DFT results

We ran SCAN on Mo3PtNi2 [Cmmm] and found that its density of states N(E) averaged over approximately E_F ± 0.2 eV is 0.853 states/eV per atom.